optB88-vdW predicts that CsAgHfF6 in P312 has a calculated Eg^dir of 3.308 eV.